DFT results

## AuZn (100) (Pm-3m)/Ba$_2$ZnBi$_2$ (010) (Ibam) interface
r2SCAN+rVV10 results
remark: this method failed a lab check: work of separation
work of separation: 1.33 J/m²

## GaP/Ga$_{0.625}$Al$_{0.375}$P heterostructure, pseudomorphic on GaP(001)
HSE06 with spin–orbit coupling results
electron barrier from the first layer into the second: -0.220 eV
hole barrier from the first layer into the second: 0.217 eV
theoretical first layer's gap: 2.22 eV
theoretical second layer's gap: 2.21 eV

## scandium lead oxide (Sc$_4$Pb$_2$O) [No. 139]
DFT (PBEsol) results
remark: the magnetic order is undecided
largest atomic moment: 0.07 μB
magnetisation: 0.04 T
size of the spin polarisation at Fermi level: 2 %
lead of parallel spins over the best other order: 0.0 meV per magnetic atom

## Mg (10-10) (P6$_3$/mmc)/Nb$_3$Te (100) (Pm-3n) interface
r2SCAN+rVV10 results
work of separation: 2.30 J/m²
shortest distance across: 2.78 Å
contact potential: -0.219 eV

## B$_6$O (01-12) (R-3m) on a BeSe (110) (F-43m) substrate
r2SCAN+rVV10 with HSE06 band edges results
valence offset (film less substrate): 0.475 eV
conduction offset (film less substrate): -0.0570 eV

## HfZrO$_4$ (101) (P-1) [baddeleyite (-101)] on a SrZn$_2$P$_2$ (10-11) (P-3m1) substrate
r2SCAN+rVV10 with HSE06 band edges results
valence offset (film less substrate): -3.51 eV
conduction offset (film less substrate): 0.417 eV

## SrMg$_2$As$_2$ (0001) (P-3m1) on a Ba$_2$NF (0001) (R-3m) substrate
r2SCAN+rVV10 with HSE06 band edges results
valence offset (film less substrate): -0.191 eV
conduction offset (film less substrate): -0.172 eV

## BN (0001) (P6$_3$/mmc)/InGaO$_3$ (0001) (P6$_3$/mmc) interface
r2SCAN+rVV10 results
work of separation: 0.208 J/m²
shortest distance across: 2.80 Å
interface dipole: 1.39 eV

## WO$_3$ (001) (P4/nmm) on a GaP (100) (F-43m) substrate
r2SCAN+rVV10 with HSE06 band edges results
valence offset (film less substrate): -1.52 eV
conduction offset (film less substrate): -2.07 eV

## Zn$_{0.125}$Mg$_{0.875}$S$_{0.0625}$Se$_{0.9375}$/Hg$_{0.25}$Mg$_{0.75}$S$_{0.625}$Se$_{0.375}$ heterostructure, pseudomorphic on InP(001)
HSE06 with spin–orbit coupling results
electron barrier from the first layer into the second: -0.778 eV
hole barrier from the first layer into the second: -0.116 eV
theoretical first layer's gap: 3.32 eV
theoretical second layer's gap: 2.43 eV

## Pb (001) deposited on MgO (001)
r2SCAN+rVV10 results
remark: this method failed a lab check: a work of adhesion's change between two substrates
work of separation: 0.370 J/m²
work of adhesion (at most twice the metal's surface energy): 0.371 J/m²
contact angle: 102 degrees
experimental value: Pb on MgO: work of adhesion 0.57 J/m² ((100) face, solid metal particles, ultrahigh vacuum, adsorption calorimetry)

## Pd (100) (Fm-3m)/La$_2$O$_3$ (110) (Ia-3) interface
r2SCAN+rVV10 results
shortest distance across: 2.12 Å
interface dipole: 2.55 eV